Simulation summary

crystal & case & functional & spin magnetic moment within the atom-centered spheres of the TiCl₂ at 133.52 fs into the trajectory [μB] & spin magnetic moment within the atom-centered spheres of the TiCl₂ at 161.01 fs into the trajectory [μB] & spin magnetic moment within the atom-centered spheres of the TiCl₂ at 191.89 fs into the trajectory [μB] & spin magnetic moment within the atom-centered spheres of the TiCl₂ at 227.66 fs into the trajectory [μB] & spin magnetic moment within the atom-centered spheres of the TiCl₂ at 269.77 fs into the trajectory [μB] & spin magnetic moment within the atom-centered spheres of the TiCl₂ at 320.02 fs into the trajectory [μB] \\
\hline
initially bare TiN(100), then modified (N replaced by 3 Cl: 2.8 per nm²) & recoil ejection of TiCl2 from the surface, kick along the outward normal to the group TiCl2 as a whole with ligands that it shared with its neighbours, which has 3 Ti-N and 5 Cl-Ti bonds to the surface and whose Ti lies 2.69 Å below the highest atom, 0.71 nm² cell at 0 K, one trajectory after a recoil of 11.29 eV & r2SCAN molecular dynamics & 1.40 & 1.43 & 1.39 & 1.42 & 1.58 & 1.48 \\